Computed values

crystal; space group; system; method; remark; result
tetragonal CoIrSi2V2; P-4m2; uniaxially strained by +2% along [110]; B1WC; -; calculated lowest direct bandgap 1.220 eV
BaGe3O4; P-62c; +1.6% biaxial strain in the (10-10) plane; GW (G₀W₀@HSE06); -; calculated lowest direct bandgap 3.794 eV
rhombohedral CaF6Ti; R-3; -; LC-ωPBE; -; "calculated lowest direct bandgap 12.91 eV; median of the optical transition energies 19.38 eV"
InSeBr; P63mc; -; LDA; -; calculated lowest direct bandgap 1.477 eV
cubic CaH2; Fm-3m; +1% biaxial strain parallel to (001), zero out-of-plane strain; r2SCAN0; -; "calculated lowest direct bandgap 5.240 eV; strain-induced change in total energy 0.724 meV/atom; mean in-plane stress (negative in compression) 1.167 GPa"
monoclinic C9H3Cl2NO2S; C2/c; at 4.5 GPa; TASK; -; calculated lowest direct bandgap 3.166 eV
tetragonal O6Sr2TiZr; P4/mmm; in the Ca2ZrTiO6 lattice; revTPSS; -; calculated lowest direct bandgap 2.228 eV
triclinic As4O7S; P-1; at 4.5 GPa; HSE06+D3(BJ); -; calculated lowest direct bandgap 3.906 eV
trigonal PbS3Sn2; P-3m1; in the PbSn2Se3 lattice; WC; doubtful: the gap is so narrow that the bands may be crossed or inverted; calculated lowest direct bandgap 0.043 eV
rhombohedral Cr2KO8RbSr; R3m; (0001) biaxial strain, ε = +1.5%; HSE06; -; "calculated lowest direct bandgap 4.631 eV; strain-induced change in total energy 1.541 meV/atom; mean in-plane stress (negative in compression) 1.019 GPa"
Hf3Si4C7; R3m; -; SOGGA; -; calculated lowest direct bandgap 0.953 eV
triclinic C22H12N2O2S; P-1; at 1 GPa; HSE06+D3(BJ); doubtful: the cell isn't fully relaxed; "calculated lowest direct bandgap 1.512 eV; harmonic mean of the directional hole effective masses 5.222 m₀"
orthorhombic BeSe2Zn; Pmc21; -; HSE06; -; "calculated lowest direct bandgap 3.443 eV; harmonic mean of the directional hole effective masses 0.431 m₀"
Pb2HgO2Cl2; C2/m; -; HSE06; -; "calculated lowest direct bandgap 3.355 eV; median of the optical transition energies 7.404 eV"
CdHg3STe3; Pmm2; -; HSE06; -; calculated lowest direct bandgap 0.265 eV
trigonal Mg4S3Te3Zn2; P3m1; in the Cd4Zn2S3Te3 lattice; r2SCANh; -; calculated lowest direct bandgap 2.368 eV
rhombohedral Ni3O7Zn; R-3; (0001) biaxial strain, ε = -1%; OFR2; -; calculated lowest direct bandgap 1.042 eV
monoclinic PtS3SeZr; Pm; -; r2SCAN; -; calculated lowest direct bandgap 1.052 eV
orthorhombic As4Ru; C2221; -; LDA; -; calculated lowest direct bandgap 0.421 eV
orthorhombic AgCNO; Cmcm; -; r2SCAN; -; calculated lowest direct bandgap 2.512 eV
triclinic C22H8S6; P-1; -; GW (G₀W₀@PBE); -; calculated lowest direct bandgap 1.992 eV
orthorhombic Au2InS4Sc; P2221; in the Ag2ScInS4 lattice; r2SCAN; -; calculated lowest direct bandgap 1.433 eV
Zn3SSe2; P3m1; -; AM05; -; calculated lowest direct bandgap 1.579 eV
Ba2CdWO6; Fm-3m; on the lattice of Ba2ZnWO6; HSE06; -; calculated lowest direct bandgap 4.856 eV